* GaP, H(i)-H(i) associate, charge 0, atom: P with 4 Ga at 2.35 to 2.39 Å, 2.8 Å from the defect: r2SCAN QTAIM atomic charge of P in the ground state -0.79 e, defect-induced change in the Bader charge on phosphorus 0.01 e